Ti15AlO32 (100) (I-4m2) (on: anion) was studied in r2SCAN+U, where its adsorption energy of atomic hydrogen on a surface anion equals -2.93 eV.